Calculated properties

Compound  System  Theory  Remark  Shortest bond from adsorbate N to surface Ti [Å]  Largest change in N-H bond length on adsorption [Å]
NH adsorbed on a bare TiN(100) slab  coverage 0.86 × 10¹⁴ cm⁻², molecular state  r2SCAN+rVV10  the program warned about an electronic state; a bond of the surface opens  1.71  -0.028